formula & case & functional & remark & energy of the segregated solute minus that at its most stable site in bulk Ru [eV] \\
\hline
N diffusion along the coincidence interface of Ru(0001) with TiN(001) & matched at 16:11 surface cells, rotated by 4.3°, TiN strained by 3.1% and -0.2% & DFT (r2SCAN) & this method missed its lab check; an idealized interface & -1.31 \\